Relaxed structures from a DFT study of these cases:
- a 2-atom Fe cluster on bare rutile TiO2(110)
- a single Fe adatom on bare rutile TiO2(110)
- a 3-atom Fe cluster on bare rutile TiO2(110)
- a 4-atom Fe cluster on bare rutile TiO2(110)
- a 5-atom Fe cluster on bare rutile TiO2(110)
- a 6-atom Fe cluster on bare rutile TiO2(110)

They can include metastable forms and reference structures, such as a clean host or a free molecule. Learned potentials proposed many of the starting structures, and made any amorphous part.

A slab (Fe6H12O78Ti36, net moment 16.4 μB), relaxed in r2SCAN+rVV10 with the first 54 atoms held:
132
Lattice="10.9719 0 0 3.3121 10.4601 0 0 0 28.6" pbc="T T F"
H 0.693 0.504 2
H 3.074 2.247 2
H 5.455 3.991 2
H 7.836 5.734 2
H 10.216 7.477 2
H 12.597 9.221 2
H 6.2 1.511 2.433
O 2.484 1.582 2.391
O 4.865 3.325 2.391
H 8.581 3.255 2.433
H 10.962 4.998 2.433
O 7.245 5.068 2.391
H 2.371 6.741 2.433
O 9.626 6.812 2.391
H 4.751 8.485 2.433
O 12.007 8.555 2.391
H 7.132 10.228 2.433
O 3.415 10.298 2.391
O 6.676 0.872 3.001
O 9.057 2.615 3.001
O 11.438 4.358 3.001
O 2.846 6.102 3.001
O 5.227 7.845 3.001
O 7.608 9.588 3.001
Ti 0 0 4.27
Ti 5.486 0 4.27
O 9.032 0.152 4.27
O 4.321 1.591 4.27
Ti 2.381 1.743 4.27
Ti 7.867 1.743 4.27
O 11.413 1.895 4.27
O 6.701 3.335 4.27
Ti 4.761 3.487 4.27
Ti 10.247 3.487 4.27
O 2.821 3.639 4.27
O 9.082 5.078 4.27
Ti 1.656 5.23 4.27
Ti 7.142 5.23 4.27
O 5.202 5.382 4.27
O 11.463 6.822 4.27
Ti 4.037 6.973 4.27
Ti 9.523 6.973 4.27
O 7.583 7.125 4.27
O 2.871 8.565 4.27
Ti 6.417 8.717 4.27
Ti 11.903 8.717 4.27
O 9.964 8.869 4.27
O 5.252 10.308 4.27
O 6.676 0.872 5.538
O 9.057 2.615 5.538
O 11.438 4.358 5.538
O 2.846 6.102 5.538
O 5.227 7.845 5.538
O 7.608 9.588 5.538
O 2.41 1.739 6.297
O 4.801 3.491 6.309
O 7.144 5.206 6.309
O 9.534 6.957 6.297
O 11.915 8.701 6.308
O 3.327 10.445 6.302
Ti 1.239 0.886 7.423
O 8.641 0.691 7.526
O 11.027 2.442 7.528
Ti 9.082 2.603 7.541
Ti 3.66 2.66 7.486
Ti 8.294 6.047 7.493
Ti 5.251 7.842 7.543
Ti 10.68 7.804 7.461
O 3.284 8.005 7.538
O 9.566 9.414 7.545
Ti 13.102 9.565 7.451
O 5.675 9.75 7.54
Ti 6.687 0.851 7.568
O 4.755 1.021 7.563
O 7.136 2.753 7.59
O 2.426 4.2 7.551
Ti 5.975 4.353 7.626
O 9.512 4.499 7.568
O 4.796 5.947 7.578
Ti 2.846 6.091 7.566
O 11.88 6.253 7.557
O 7.179 7.685 7.555
Ti 11.455 4.349 7.663
Ti 7.62 9.587 7.664
O 2.368 1.719 8.836
O 4.743 3.456 8.839
O 7.186 5.246 8.826
O 9.556 6.981 8.845
O 11.922 8.714 8.867
O 3.322 10.452 8.855
O 6.727 0.785 9.544
O 9.152 2.536 9.513
O 2.802 6.143 9.544
O 5.205 7.927 9.513
O 11.48 4.331 9.566
O 7.618 9.604 9.566
Ti 2.373 1.716 10.612
Ti 11.912 8.703 10.644
Ti 3.323 10.447 10.626
Ti 7.951 1.669 10.685
O 6.683 3.284 10.713
O 5.168 5.352 10.713
Ti 4.011 7.045 10.682
Ti 9.568 6.984 10.66
Ti 4.707 3.427 10.818
Ti 7.12 5.193 10.791
Ti 10.336 3.459 10.928
O 9.171 5.113 10.87
O 7.665 7.172 10.873
Ti 6.44 8.778 10.931
O 9.084 0.12 11.02
O 4.229 1.533 10.953
O 11.419 1.825 11.027
O 2.759 3.54 10.961
O 11.505 6.87 11.025
O 2.878 8.594 11.014
O 10.044 8.865 11.029
O 5.209 10.306 11.022
Ti 1.683 5.231 11.06
Ti 8.828 10.457 11.059
O 6.654 1.052 12.095
O 8.903 2.826 12.079
O 11.407 4.379 12.119
O 3.032 5.999 12.094
O 5.404 7.605 12.08
O 7.638 9.528 12.118
Fe 6.691 2.985 12.674
Fe 4.891 5.456 12.674
Fe 8.627 4.758 12.787
Fe 7.164 6.751 12.786
Fe 4.763 3.47 13.847
Fe 6.724 4.898 14.172

A slab (Fe6H12O78Ti36, net moment 16.7 μB), relaxed in PBEsol with the first 54 atoms held:
132
Lattice="10.9719 0 0 3.3121 10.4601 0 0 0 28.6" pbc="T T F"
H 0.693 0.504 2
H 3.074 2.247 2
H 5.455 3.991 2
H 7.836 5.734 2
H 10.216 7.477 2
H 12.597 9.221 2
H 6.2 1.511 2.433
O 2.484 1.582 2.391
O 4.865 3.325 2.391
H 8.581 3.255 2.433
H 10.962 4.998 2.433
O 7.245 5.068 2.391
H 2.371 6.741 2.433
O 9.626 6.812 2.391
H 4.751 8.485 2.433
O 12.007 8.555 2.391
H 7.132 10.228 2.433
O 3.415 10.298 2.391
O 6.676 0.872 3.001
O 9.057 2.615 3.001
O 11.438 4.358 3.001
O 2.846 6.102 3.001
O 5.227 7.845 3.001
O 7.608 9.588 3.001
Ti 0 0 4.27
Ti 5.486 0 4.27
O 9.032 0.152 4.27
O 4.321 1.591 4.27
Ti 2.381 1.743 4.27
Ti 7.867 1.743 4.27
O 11.413 1.895 4.27
O 6.701 3.335 4.27
Ti 4.761 3.487 4.27
Ti 10.247 3.487 4.27
O 2.821 3.639 4.27
O 9.082 5.078 4.27
Ti 1.656 5.23 4.27
Ti 7.142 5.23 4.27
O 5.202 5.382 4.27
O 11.463 6.822 4.27
Ti 4.037 6.973 4.27
Ti 9.523 6.973 4.27
O 7.583 7.125 4.27
O 2.871 8.565 4.27
Ti 6.417 8.717 4.27
Ti 11.903 8.717 4.27
O 9.964 8.869 4.27
O 5.252 10.308 4.27
O 6.676 0.872 5.538
O 9.057 2.615 5.538
O 11.438 4.358 5.538
O 2.846 6.102 5.538
O 5.227 7.845 5.538
O 7.608 9.588 5.538
O 2.428 1.748 6.291
O 4.782 3.478 6.319
O 7.14 5.199 6.295
O 9.538 6.954 6.298
O 11.927 8.701 6.303
O 3.34 10.453 6.298
Ti 10.702 7.823 7.43
Ti 13.134 9.601 7.432
O 8.644 0.692 7.532
Ti 1.282 0.918 7.452
O 11.023 2.452 7.538
Ti 8.276 6.04 7.46
Ti 2.856 6.097 7.542
O 11.877 6.256 7.538
O 7.181 7.674 7.541
O 3.294 8.007 7.539
O 9.576 9.41 7.53
Ti 6.686 0.867 7.562
O 4.752 1.006 7.582
Ti 3.63 2.637 7.57
Ti 9.086 2.599 7.606
O 7.141 2.753 7.582
O 2.416 4.204 7.574
Ti 5.933 4.328 7.577
Ti 11.439 4.358 7.629
O 9.5 4.497 7.553
O 4.796 5.947 7.578
Ti 5.234 7.85 7.648
Ti 7.621 9.561 7.603
O 5.692 9.746 7.554
O 2.369 1.727 8.807
O 4.786 3.467 8.847
O 7.178 5.244 8.811
O 9.556 6.973 8.83
O 3.319 10.437 8.831
O 11.92 8.708 8.855
O 6.73 0.806 9.525
O 2.8 6.174 9.51
O 9.138 2.552 9.56
O 11.385 4.382 9.567
O 5.234 7.915 9.563
O 7.654 9.499 9.56
Ti 9.565 6.977 10.603
Ti 11.914 8.716 10.624
Ti 3.312 10.422 10.602
O 4.327 1.55 10.743
Ti 2.296 1.72 10.701
O 6.75 3.319 10.74
O 2.847 3.647 10.709
Ti 7.205 5.304 10.718
O 5.196 5.369 10.71
Ti 7.946 1.707 10.805
Ti 12.642 5.299 10.838
Ti 8.821 10.389 10.808
Ti 4.802 3.445 10.861
Ti 3.98 6.98 10.864
O 9.062 0.1 10.996
O 11.354 1.807 10.969
Ti 10.291 3.511 11.022
O 9.162 5.154 10.982
O 11.473 6.856 11.021
O 7.698 7.164 10.973
O 2.848 8.575 11.022
Ti 6.402 8.696 11.02
O 10.019 8.835 10.997
O 5.174 10.27 10.98
O 2.932 5.994 12.035
O 6.723 0.82 12.076
O 8.885 2.802 12.116
O 11.664 4.155 12.117
O 5.366 7.578 12.117
O 7.493 9.815 12.117
Fe 2.525 3.333 12.611
Fe 5.602 5.575 12.611
Fe 3.861 1.298 12.689
Fe 7.14 3.692 12.682
Fe 5.989 1.816 13.408
Fe 4.662 3.643 13.53

A slab (Fe6H12O78Ti36, net moment 16.7 μB), relaxed in rev-vdW-DF2 with the first 54 atoms held:
132
Lattice="10.9719 0 0 3.3121 10.4601 0 0 0 28.6" pbc="T T F"
H 0.693 0.504 2
H 3.074 2.247 2
H 5.455 3.991 2
H 7.836 5.734 2
H 10.216 7.477 2
H 12.597 9.221 2
H 6.2 1.511 2.433
O 2.484 1.582 2.391
O 4.865 3.325 2.391
H 8.581 3.255 2.433
H 10.962 4.998 2.433
O 7.245 5.068 2.391
H 2.371 6.741 2.433
O 9.626 6.812 2.391
H 4.751 8.485 2.433
O 12.007 8.555 2.391
H 7.132 10.228 2.433
O 3.415 10.298 2.391
O 6.676 0.872 3.001
O 9.057 2.615 3.001
O 11.438 4.358 3.001
O 2.846 6.102 3.001
O 5.227 7.845 3.001
O 7.608 9.588 3.001
Ti 0 0 4.27
Ti 5.486 0 4.27
O 9.032 0.152 4.27
O 4.321 1.591 4.27
Ti 2.381 1.743 4.27
Ti 7.867 1.743 4.27
O 11.413 1.895 4.27
O 6.701 3.335 4.27
Ti 4.761 3.487 4.27
Ti 10.247 3.487 4.27
O 2.821 3.639 4.27
O 9.082 5.078 4.27
Ti 1.656 5.23 4.27
Ti 7.142 5.23 4.27
O 5.202 5.382 4.27
O 11.463 6.822 4.27
Ti 4.037 6.973 4.27
Ti 9.523 6.973 4.27
O 7.583 7.125 4.27
O 2.871 8.565 4.27
Ti 6.417 8.717 4.27
Ti 11.903 8.717 4.27
O 9.964 8.869 4.27
O 5.252 10.308 4.27
O 6.676 0.872 5.538
O 9.057 2.615 5.538
O 11.438 4.358 5.538
O 2.846 6.102 5.538
O 5.227 7.845 5.538
O 7.608 9.588 5.538
O 2.425 1.75 6.305
O 4.783 3.483 6.334
O 7.137 5.203 6.312
O 9.535 6.958 6.31
O 11.924 8.704 6.314
O 3.339 10.455 6.31
Ti 1.278 0.918 7.477
Ti 8.279 6.037 7.488
Ti 10.702 7.82 7.451
Ti 13.134 9.598 7.453
O 8.642 0.693 7.552
Ti 6.688 0.868 7.57
O 4.75 1.011 7.598
O 11.02 2.449 7.565
Ti 3.635 2.641 7.577
Ti 9.083 2.603 7.63
O 7.134 2.755 7.6
O 2.419 4.204 7.596
Ti 5.94 4.338 7.613
O 9.498 4.501 7.575
O 4.796 5.946 7.603
Ti 2.854 6.098 7.564
O 11.877 6.26 7.564
O 7.182 7.676 7.568
O 3.29 8.009 7.561
O 9.575 9.411 7.554
Ti 7.62 9.562 7.631
O 5.688 9.749 7.577
Ti 11.444 4.355 7.689
Ti 5.237 7.851 7.687
O 2.37 1.734 8.846
O 4.779 3.469 8.893
O 7.178 5.241 8.852
O 9.556 6.975 8.865
O 11.921 8.71 8.892
O 3.318 10.439 8.867
O 6.729 0.808 9.561
O 9.123 2.56 9.594
O 11.392 4.377 9.602
O 2.805 6.172 9.554
O 5.225 7.909 9.601
O 7.649 9.518 9.603
Ti 9.563 6.979 10.646
Ti 3.312 10.43 10.646
Ti 2.302 1.72 10.734
Ti 11.915 8.716 10.669
O 4.321 1.552 10.83
O 6.741 3.319 10.818
O 2.838 3.645 10.799
Ti 7.199 5.298 10.784
O 5.197 5.377 10.784
Ti 8.845 10.403 10.836
Ti 7.954 1.717 10.86
Ti 4.797 3.454 10.903
Ti 1.692 5.314 10.919
Ti 3.998 7 10.904
O 9.062 0.108 11.048
O 11.358 1.819 11.013
O 9.165 5.154 11.03
O 7.694 7.17 11.02
O 10.016 8.843 11.047
O 5.183 10.28 11.03
Ti 10.297 3.522 11.082
O 11.47 6.861 11.075
O 2.852 8.583 11.075
Ti 6.427 8.713 11.098
O 6.709 0.844 12.135
O 2.927 6.019 12.101
O 8.903 2.788 12.181
O 11.646 4.179 12.191
O 5.357 7.604 12.185
O 7.512 9.796 12.192
Fe 2.506 3.299 12.732
Fe 5.629 5.59 12.721
Fe 3.856 1.28 12.812
Fe 7.161 3.716 12.793
Fe 5.999 1.806 13.535
Fe 4.654 3.64 13.637

A slab (Fe6H12O78Ti36, net moment 16.7 μB), relaxed in PBEsol with the first 54 atoms held:
132
Lattice="10.9719 0 0 3.3121 10.4601 0 0 0 28.6" pbc="T T F"
H 0.693 0.504 2
H 3.074 2.247 2
H 5.455 3.991 2
H 7.836 5.734 2
H 10.216 7.477 2
H 12.597 9.221 2
H 6.2 1.511 2.433
O 2.484 1.582 2.391
O 4.865 3.325 2.391
H 8.581 3.255 2.433
H 10.962 4.998 2.433
O 7.245 5.068 2.391
H 2.371 6.741 2.433
O 9.626 6.812 2.391
H 4.751 8.485 2.433
O 12.007 8.555 2.391
H 7.132 10.228 2.433
O 3.415 10.298 2.391
O 6.676 0.872 3.001
O 9.057 2.615 3.001
O 11.438 4.358 3.001
O 2.846 6.102 3.001
O 5.227 7.845 3.001
O 7.608 9.588 3.001
Ti 0 0 4.27
Ti 5.486 0 4.27
O 9.032 0.152 4.27
O 4.321 1.591 4.27
Ti 2.381 1.743 4.27
Ti 7.867 1.743 4.27
O 11.413 1.895 4.27
O 6.701 3.335 4.27
Ti 4.761 3.487 4.27
Ti 10.247 3.487 4.27
O 2.821 3.639 4.27
O 9.082 5.078 4.27
Ti 1.656 5.23 4.27
Ti 7.142 5.23 4.27
O 5.202 5.382 4.27
O 11.463 6.822 4.27
Ti 4.037 6.973 4.27
Ti 9.523 6.973 4.27
O 7.583 7.125 4.27
O 2.871 8.565 4.27
Ti 6.417 8.717 4.27
Ti 11.903 8.717 4.27
O 9.964 8.869 4.27
O 5.252 10.308 4.27
O 6.676 0.872 5.538
O 9.057 2.615 5.538
O 11.438 4.358 5.538
O 2.846 6.102 5.538
O 5.227 7.845 5.538
O 7.608 9.588 5.538
O 2.412 1.742 6.302
O 4.806 3.495 6.315
O 7.138 5.201 6.317
O 9.533 6.956 6.306
O 11.915 8.701 6.313
O 3.326 10.446 6.307
Ti 1.246 0.874 7.423
O 8.642 0.692 7.526
O 11.027 2.442 7.532
Ti 3.666 2.651 7.485
Ti 8.298 6.035 7.487
Ti 10.693 7.797 7.458
O 3.286 8.007 7.536
O 9.567 9.413 7.544
Ti 13.112 9.555 7.456
O 5.674 9.751 7.542
Ti 6.695 0.842 7.565
O 4.754 1.022 7.565
Ti 9.09 2.595 7.553
O 7.133 2.755 7.593
O 2.427 4.2 7.554
Ti 5.981 4.338 7.63
O 9.511 4.502 7.564
O 4.798 5.944 7.581
Ti 2.852 6.084 7.564
O 11.879 6.255 7.554
O 7.181 7.684 7.553
Ti 5.258 7.834 7.554
Ti 11.457 4.343 7.673
Ti 7.626 9.58 7.673
O 2.366 1.718 8.838
O 4.737 3.453 8.847
O 7.193 5.251 8.84
O 9.554 6.982 8.852
O 11.92 8.714 8.866
O 3.321 10.451 8.856
O 6.736 0.778 9.534
O 9.149 2.547 9.513
O 2.799 6.154 9.533
O 5.214 7.92 9.512
O 11.47 4.342 9.565
O 7.625 9.592 9.564
Ti 2.366 1.713 10.611
Ti 11.904 8.698 10.644
Ti 3.325 10.451 10.628
Ti 7.96 1.651 10.686
O 6.667 3.276 10.699
O 5.157 5.34 10.701
Ti 9.551 6.974 10.651
Ti 3.996 7.062 10.683
Ti 4.687 3.412 10.825
Ti 7.093 5.173 10.793
O 4.233 1.538 10.946
O 9.164 5.125 10.929
O 7.671 7.161 10.933
O 9.084 0.113 11.028
O 11.418 1.827 11.027
O 2.764 3.544 10.953
Ti 10.331 3.471 10.955
Ti 1.679 5.241 11.042
O 11.497 6.871 11.029
O 2.87 8.599 11.022
Ti 6.447 8.774 10.955
O 10.041 8.859 11.035
O 5.208 10.306 11.021
Ti 8.835 10.451 11.041
O 6.653 1.052 12.081
O 8.915 2.806 12.083
O 11.438 4.37 12.11
O 3.031 6 12.081
O 5.386 7.627 12.083
O 7.637 9.56 12.11
Fe 6.762 2.958 12.622
Fe 4.882 5.53 12.623
Fe 8.51 4.668 12.795
Fe 7.041 6.68 12.798
Fe 4.827 3.516 13.609
Fe 6.692 4.879 14.196

A slab (Fe6H12O78Ti36, net moment 16.7 μB), relaxed in rev-vdW-DF2 with the first 54 atoms held:
132
Lattice="10.9719 0 0 3.3121 10.4601 0 0 0 28.6" pbc="T T F"
H 0.693 0.504 2
H 3.074 2.247 2
H 5.455 3.991 2
H 7.836 5.734 2
H 10.216 7.477 2
H 12.597 9.221 2
H 6.2 1.511 2.433
O 2.484 1.582 2.391
O 4.865 3.325 2.391
H 8.581 3.255 2.433
H 10.962 4.998 2.433
O 7.245 5.068 2.391
H 2.371 6.741 2.433
O 9.626 6.812 2.391
H 4.751 8.485 2.433
O 12.007 8.555 2.391
H 7.132 10.228 2.433
O 3.415 10.298 2.391
O 6.676 0.872 3.001
O 9.057 2.615 3.001
O 11.438 4.358 3.001
O 2.846 6.102 3.001
O 5.227 7.845 3.001
O 7.608 9.588 3.001
Ti 0 0 4.27
Ti 5.486 0 4.27
O 9.032 0.152 4.27
O 4.321 1.591 4.27
Ti 2.381 1.743 4.27
Ti 7.867 1.743 4.27
O 11.413 1.895 4.27
O 6.701 3.335 4.27
Ti 4.761 3.487 4.27
Ti 10.247 3.487 4.27
O 2.821 3.639 4.27
O 9.082 5.078 4.27
Ti 1.656 5.23 4.27
Ti 7.142 5.23 4.27
O 5.202 5.382 4.27
O 11.463 6.822 4.27
Ti 4.037 6.973 4.27
Ti 9.523 6.973 4.27
O 7.583 7.125 4.27
O 2.871 8.565 4.27
Ti 6.417 8.717 4.27
Ti 11.903 8.717 4.27
O 9.964 8.869 4.27
O 5.252 10.308 4.27
O 6.676 0.872 5.538
O 9.057 2.615 5.538
O 11.438 4.358 5.538
O 2.846 6.102 5.538
O 5.227 7.845 5.538
O 7.608 9.588 5.538
O 2.414 1.737 6.313
O 4.805 3.491 6.326
O 7.142 5.201 6.328
O 9.537 6.953 6.316
O 11.921 8.698 6.323
O 3.329 10.441 6.317
Ti 1.233 0.89 7.445
O 8.645 0.689 7.545
Ti 3.654 2.661 7.506
Ti 8.287 6.052 7.508
Ti 10.685 7.814 7.475
Ti 13.099 9.578 7.481
Ti 6.684 0.856 7.596
O 4.753 1.019 7.592
O 11.028 2.438 7.553
Ti 9.079 2.611 7.575
O 7.134 2.755 7.611
O 2.428 4.195 7.576
Ti 5.967 4.359 7.649
O 9.512 4.502 7.588
O 4.801 5.94 7.598
Ti 2.844 6.098 7.594
O 11.881 6.254 7.582
O 7.185 7.679 7.573
Ti 5.246 7.848 7.575
O 3.288 8.005 7.562
O 9.571 9.409 7.566
O 5.676 9.748 7.57
Ti 11.454 4.351 7.715
Ti 7.619 9.583 7.716
O 2.367 1.715 8.87
O 4.744 3.454 8.881
O 7.193 5.247 8.876
O 9.555 6.978 8.885
O 11.923 8.712 8.901
O 3.322 10.448 8.892
O 6.737 0.783 9.573
O 9.145 2.548 9.551
O 11.465 4.34 9.607
O 2.808 6.147 9.575
O 5.22 7.909 9.552
O 7.628 9.581 9.607
Ti 2.368 1.708 10.651
Ti 7.957 1.66 10.741
Ti 4.01 7.05 10.74
Ti 9.557 6.972 10.687
Ti 11.911 8.697 10.689
Ti 3.325 10.444 10.674
O 6.675 3.276 10.765
Ti 7.105 5.175 10.837
O 5.164 5.339 10.768
Ti 4.693 3.409 10.856
O 4.24 1.533 10.985
O 2.768 3.544 10.991
Ti 10.327 3.463 11.015
O 9.158 5.118 10.993
O 7.67 7.15 10.998
Ti 6.444 8.764 11.017
O 9.082 0.111 11.081
O 11.419 1.825 11.076
Ti 1.682 5.237 11.107
O 11.497 6.862 11.076
O 2.874 8.59 11.075
O 10.039 8.854 11.081
O 5.212 10.3 11.07
Ti 8.839 10.446 11.106
O 8.924 2.79 12.145
O 5.379 7.632 12.146
O 6.654 1.043 12.152
O 11.439 4.363 12.183
O 3.029 5.995 12.153
O 7.637 9.556 12.183
Fe 6.72 2.965 12.725
Fe 4.883 5.478 12.727
Fe 8.51 4.678 12.908
Fe 7.056 6.666 12.91
Fe 4.787 3.479 13.778
Fe 6.685 4.866 14.343
